Calculated properties

| Crystal | Case | Method | Remark | Dissociation energy at 0 K [eV] |
|---|---|---|---|---|
| gas-phase dissociation AlH(OtBu) → AlH + OtBu | - | B2GP-PLYP-D3(BJ)//ωB97X-D3(BJ) | not checked against measurements | 3.61 |
| the gas-phase dissociation ZrCp2Cl → ZrCp2 + Cl | - | r²SCAN-D4//ωB97X-D3(BJ) | not checked against measurements | 5.21 |
| the gas-phase dissociation HNiPr2 → NHiPr + iPr | parent molecule: diisopropylamine | r²SCAN-D4//ωB97X-D3(BJ) | not checked against measurements | 3.00 |
| the gas-phase dissociation Ru(C6H6)2 → Ru(C6H6) + C6H6 | - | ωB97M-V//ωB97X-D3(BJ) | not checked against measurements | 1.86 |